Simulation summary

| Formula | Space group | Case | Theory | Remark | Result |
|---|---|---|---|---|---|
| LiNbO3-type lithium tantalate | - | Ni substituting for Ta (NiTa), 1 in 8 | r2SCAN+rVV10 | - | M_tot per cell 1 μB; largest on-site spin moment 0.192 μB |
| Ge7Si4C | Cm, monoclinic | - | GFN1-xTB (tight binding) | - | DOS near E_F (about ±0.4 eV) 0.126 states/eV per atom |
| Fe7Si | I4/mmm, tetragonal | (100) slab, 9.8 Å film | r2SCAN | - | DOS near E_F (about ±0.2 eV) 0.636 states/eV per atom; spin polarisation near the Fermi level -40.88 %; largest on-site spin moment 2.804 μB |
| silver tetracyanoborate (AgBC4N4) | P-43m, cubic | Ni substituting for N (NiN), 1 in 16 | r2SCAN+rVV10 | - | computed widest gap in the density of states around E_F 1.061 eV; computed E_LUMO − E_HOMO 0.000 eV |
| ZrV7C4S4 | P-3m1, trigonal | middle pair | HSE06 | - | DOS near E_F (about ±0.4 eV) 0.347 states/eV per atom |
| Sc2AsSe | P63/mmc, hexagonal | - | LAK | doubtful: it includes the strain energy of another functional's geometry | ΔH_f -1.59 eV/atom |
| YAgSn | P63mc, hexagonal | (10-10) slab, 4.0 Å film | PBEsol | - | DOS near E_F (about ±0.2 eV) 1.037 states/eV per atom |
| HgTeSe2 | C2/m, monoclinic | nanosheet, 1 layer | HSE06+D3 | - | computed E_g 2.29 eV |
| NiPdSi | P-62m | - | r2SCAN+rVV10 | - | computed E_g 0.00 eV |
| Ti3VCN3 | R3m, rhombohedral | (11-20) slab, 5.9 Å film | HSEsol | - | DOS near E_F (about ±0.2 eV) 0.358 states/eV per atom |
| V3Mo4 | I4/mmm, tetragonal | (100) slab, 4.6 Å film | HSE06 | doubtful: it includes the strain energy of another functional's geometry | surface energy per unit area 3.53 J m-2 |
| Cu5Sb | C2/m, monoclinic | (010) slab, 3.7 Å film | PBEsol | doubtful | DOS near E_F (about ±0.2 eV) 0.355 states/eV per atom |